Computed values

BiRuS [P21/c], element: Li by r²SCAN → calculated band gap once filled with Li 0.00 eV
NiCr2Si2O8 [P21/c], element: Li by r2SCAN+U → calculated band gap once filled with Li 0.31 eV